| Compound | Symmetry | Case | Method | Remark | Energy of the lowest-lying plasmon mode for the most conducting or the mean polarization [eV] |
|---|---|---|---|---|---|
| ScPtGa | Pnma | - | r²SCAN, for the best-conducting or the mean polarisation | - | 13.39 |
| LiAuSn | P6₃/mmc | - | r²SCAN, for the best-conducting or the mean polarisation | - | 10.29 |
| MgScS2 | R-3m | - | r²SCAN, for the best-conducting or the mean polarisation | - | 1.93 |
| ordered K₀.₅Li₁.₅Au | P4/nmm | - | r²SCAN, for the best-conducting or the mean polarisation | - | 5.98 |
| In₂SbTe | R3̄m | - | r²SCAN, for the best-conducting or the mean polarisation | - | 14.01 |
| CsPd₄Bi₅ | P6̄m2 | wavelength: 633, thickness: 10 | r²SCAN+rVV10, for the best-conducting or the mean polarisation | above a zero of ε1 at 0.47 eV that is too damped to count | 12.06 |
| Sc₂PbTe | P6̄m2 | wavelength: 633, thickness: 10 | r²SCAN+rVV10, for the best-conducting or the mean polarisation | - | 15.08 |
| ZrSiTe | P4/nmm | - | r²SCAN+rVV10, for the best-conducting or the mean polarisation | above a zero of ε1 at 1.25 eV that is too damped to count | 18.29 |
| Li₂In₃ | R3̄m | - | r²SCAN, for the best-conducting or the mean polarisation | - | 11.10 |
| Ta₃W₅ReRu | P4mm | - | r²SCAN, for the best-conducting or the mean polarisation | - | 15.86 |
| Na₂PbBi | Fm3̄m | - | r²SCAN+rVV10, for the best-conducting or the mean polarisation | - | 4.02 |
| BaPoI | P4/nmm | - | r²SCAN+rVV10, for the best-conducting or the mean polarisation | - | 2.47 |
| PdAuAl₄ | P4/mmm | wavelength: 633, thickness: 10 | PBE, for the best-conducting or the mean polarisation | - | 2.27 |
| BiThTe | P4/nmm | - | r²SCAN+rVV10, for the best-conducting or the mean polarisation | - | 15.70 |
| BaPd₂Si₂ | I4/mmm | - | r²SCAN, for the best-conducting or the mean polarisation | - | 11.90 |
| Li₂MgSn₂ | I4/mmm | wavelength: 300, thickness: 10 | PBE, for the best-conducting or the mean polarisation | - | 12.68 |